1. substrate-free TiO2 film (tetragonal rutile, P42/mnm) with (100) orientation and 6 layers of cations, +2% in-plane biaxial strain, unpassivated: LDA on r2SCAN+rVV10 geometries (remark: not checked against measurements; these methods wrongly put other TiO2 phases below rutile) energy relative to the bulk rutile (P42/mnm) phase without strain 347.0 meV per cation, energy of the equally strained crystal that it was cut from relative to the bulk rutile (P42/mnm) phase without strain 51.0 meV per cation